Simulation summary

Task: estimate the PET-MAD-S 1.6 (machine-learned potential) result for Al1 Ga1 N5 Sc3 [No. 1].
Answer: volume 13.0 Å³ per atom

Q: What does r2SCAN-L give for Bi1 O1 Sb1 Sr4 [No. 107]?
A: The volume is 31.2 Å³ per atom.